Within r2SCAN, BaAg3Si (P4/nmm, No. 129) is found to have a calculated density of 7.01 g/cc, an energy above the convex hull of competing phases of 39 meV per atom, a cohesive energy of 3.30 eV atom⁻¹ and a total DOS at the Fermi energy of 0.43 per eV per atom.